With rev-vdW-DF2 with HSE06 band edges, we obtain for substitutional Zn in diamond-cubic Ge (each chemical potential set to the energy per atom of the pure element) (remark: an unsure finite-size correction; not checked against measurements) a formation energy ΔE_f with the Fermi level at the center of the bandgap of 0.59 eV and a most stable charge state with the Fermi level at midgap of -2 e. Calculations on Ge-site Br in GeSi3 (space group P-4m2) (chemically ordered alloy, elemental reservoirs (Δμ_i = 0 for all species)) with rev-vdW-DF2 with HSE06 band edges (remark: not checked against measurements) yield a formation energy ΔE_f with the Fermi level at the center of the bandgap of 2.60 eV and a most stable charge state with the Fermi level at midgap of 1 e. Calculations on Al-site Ir in CuAu-ordered GaAlAs2 (chemically ordered alloy, elemental reservoirs (Δμ_i = 0 for all species)) with r2SCAN with HSE06 band edges (remark: a lower state may be missing; not checked against measurements) yield a formation energy ΔE_f with the Fermi level at the center of the bandgap of 2.92 eV and a most stable charge state with the Fermi level at midgap of 0.00 e. With r2SCAN with HSE06 band edges, we obtain for Li-site Zr in LiNbO3-type LiTaO3 (each chemical potential set to the energy per atom of the pure element) (remark: not checked against measurements) a formation energy ΔE_f with the Fermi level at the center of the bandgap of -4.50 eV and a most stable charge state with the Fermi level at midgap of 3 e. Calculations on Ga-site Ti in monoclinic Ga2O3 (4i site, CN = 6 (O), d_avg = 2.00 Å, each μ equal to that of the pure element) with rev-vdW-DF2 with HSE06 band edges (remark: not checked against measurements) yield a formation energy ΔE_f with the Fermi level at the center of the bandgap of -4.02 eV and a most stable charge state with the Fermi level at midgap of 1 e. Calculations on interstitial Mg in zinc-blende CdS (space group F-43m) (with the pure elements as reservoirs) with r2SCAN with HSE06 band edges (remark: a lower state may be missing; not checked against measurements) yield a formation energy ΔE_f with the Fermi level at the center of the bandgap of -1.50 eV and a most stable charge state with the Fermi level at midgap of 2 e. Calculations on F-site H in rhombohedral YOF (each chemical potential set to the energy per atom of the pure element) with hybrid DFT (HSE06) (remark: not checked against measurements) yield a formation energy ΔE_f with the Fermi level at the center of the bandgap of 5.04 eV, a most stable charge state with the Fermi level at midgap of 0.00 e, a charge-state +2 formation energy (E_F at the VB maximum) of -1.41 eV, a charge-state 0 formation energy (E_F at the VB maximum) of 5.04 eV, a charge-state -1 formation energy (E_F at the VB maximum) of 11.20 eV and a charge-state -2 formation energy (E_F at the VB maximum) of 17.50 eV. Calculations on N on O's site in MgO (space group Fm-3m) (with the pure elements as reservoirs) with rev-vdW-DF2 with HSE06 band edges (remark: not checked against measurements) yield a formation energy ΔE_f with the Fermi level at the center of the bandgap of 5.33 eV and a most stable charge state with the Fermi level at midgap of -1 e. With r2SCAN with HSE06 band edges, we obtain for Ti-site Pb in anatase TiO2 (space group I41/amd) (each chemical potential set to the energy per atom of the pure element) (remark: not checked against measurements) a formation energy ΔE_f with the Fermi level at the center of the bandgap of 8.18 eV and a most stable charge state with the Fermi level at midgap of 0.00 e. Calculations on Hf-site Bi in HfO2 (space group Pca21) (each chemical potential set to the energy per atom of the pure element) with rev-vdW-DF2 with HSE06 band edges (remark: not checked against measurements) yield a formation energy ΔE_f with the Fermi level at the center of the bandgap of 7.48 eV and a most stable charge state with the Fermi level at midgap of -1 e. With r2SCAN with HSE06 band edges, we obtain for O-site S in cubic SrTiO3 (each chemical potential set to the energy per atom of the pure element) (remark: not checked against measurements) a formation energy ΔE_f with the Fermi level at the center of the bandgap of 4.59 eV and a most stable charge state with the Fermi level at midgap of 0.00 e. Calculations on O-site C in wurtzite ZnO (each chemical potential set to the energy per atom of the pure element) with rev-vdW-DF2 with HSE06 band edges (remark: not checked against measurements) yield a formation energy ΔE_f with the Fermi level at the center of the bandgap of 7.32 eV and a most stable charge state with the Fermi level at midgap of 1 e. Calculations on Ru on Ge's site in α-quartz GeO2 (space group P3121) (with the pure elements as reservoirs) with hybrid DFT (HSE06) (remark: a hybrid suits this metal reservoir poorly; not checked against measurements) yield a formation energy ΔE_f with the Fermi level at the center of the bandgap of 4.40 eV, a most stable charge state with the Fermi level at midgap of 0.00 e, a charge-state +2 formation energy (E_F at the VB maximum) of 0.11 eV, a charge-state +1 formation energy (E_F at the VB maximum) of 1.61 eV, a charge-state 0 formation energy (E_F at the VB maximum) of 4.40 eV and a charge-state -1 formation energy (E_F at the VB maximum) of 9.24 eV. Calculations on C in an interstitial position in HfZrO4 (space group P-1) (chemically ordered alloy, elemental reservoirs (Δμ_i = 0 for all species)) with rev-vdW-DF2 with HSE06 band edges (remark: a lower state may be missing; not checked against measurements) yield a formation energy ΔE_f with the Fermi level at the center of the bandgap of 4.10 eV and a most stable charge state with the Fermi level at midgap of 2 e. Calculations on Cr on Nb's site in B-Nb2O5 (space group C2/c) (with the pure elements as reservoirs) with rev-vdW-DF2 with HSE06 band edges (remark: not checked against measurements) yield a formation energy ΔE_f with the Fermi level at the center of the bandgap of 4.01 eV and a most stable charge state with the Fermi level at midgap of 1 e. With r2SCAN with HSE06 band edges, we obtain for Mo in an interstitial position in tetragonal BaTiO3 (space group P4mm) (each chemical potential set to the energy per atom of the pure element) (remark: the perfect host is probably unstable at 0 K; a lower state may be missing; not checked against measurements) a formation energy ΔE_f with the Fermi level at the center of the bandgap of 2.14 eV and a most stable charge state with the Fermi level at midgap of 5 e.